Computed values

formula  space group  case  experiment  theory  result
rhombohedral Al₂GaGeSiAs₃  R3m  -  -  r2SCAN  crystallographic density Dx 4.14 g/cc; formation energy ΔEcp relative to the most competing phases 39 meV/atom; E_coh 3.78 eV per atom
ZnBe3O4  I-42m  -  -  r2SCAN  shear modulus G 113 GPa; Young's modulus (Y) 286 GPa
trigonal Hf₅PtMg₆I₃₆  P321  -  -  HSEsol  calculated band gap 2.27 eV
rhombohedral HfP₂S₆  R3  -  -  HSE06  calculated band gap 2.92 eV
monoclinic LaPb₂Cl₂F₅  C2/m  -  -  r2SCAN+rVV10  net spin moment 0.00 μB per atom
triclinic Ti₃Al₃La₅O₁₈  P1̄  -  -  HSE06 (on a learned potential's structures, which DFT didn't relax again where its forces were small, with any size correction from that potential's own relaxations, and in HSE06's lattice)  lowest barrier to long-range interstitial Cu migration with the HSE06 hybrid functional 0.3 eV
tetragonal Be₅Cd₂Hg₃Te₁₀  I4̄2d  -  -  r2SCAN+rVV10  shear modulus G 25 GPa; Young's modulus (Y) 64 GPa
Zr16Al4C13S7  P3m1  -  -  r2SCAN  E_f -1.16 eV per atom
pyrite-type ruthenium(IV) oxide  -  -  RuO2 (P42/mnm): density 7.05 g/cm³, cohesive energy 5.02 eV per atom (heats of formation)  r2SCAN  crystallographic density Dx 7.76 g/cc; formation energy ΔEcp relative to the most competing phases 74 meV/atom; E_coh 5.11 eV per atom; electronic DOS g(EF) 0.41 per eV per atom
cubic V₃Be₃Li₄O₁₂Cl  P4̄3n  -  -  r2SCAN+U  bulk modulus B 58 GPa
cubic SnAuLu  F4̄3m  -  -  r2SCAN  E_f -0.88 eV per atom
Cr2Ge3O12  P21/c  -  -  r2SCAN+rVV10  net spin moment 0.00 μB per atom
Ba2GaIrO2  P4/nmm  (001) surface  -  r2SCAN  E_surf 0.49 J/m²
rhombohedral Mo₂Ti₆Sc₂NaN₁₁  R3̄m  -  -  r2SCAN  average volume per atom 10.1 Å3/atom
trigonal TiBe₂N₂  P3̄m1  -  -  a learned potential, on a structure that the potential relaxed and DFT didn't  V_MLIP (MLIP-relaxed geometry, not DFT-relaxed) 7.53 Å3/atom; MLIP formation energy (MLIP-relaxed structure, no DFT relaxation) -1.195 eV per atom; energy relative to competing phases from a machine-learning potential, on a geometry optimized with the potential but not with DFT 153 meV/atom
monoclinic LiAgMg₂PdP₂O₁₂S  C2/c  (010) surface plane  -  r2SCAN+rVV10  E_surf 0.70 J/m²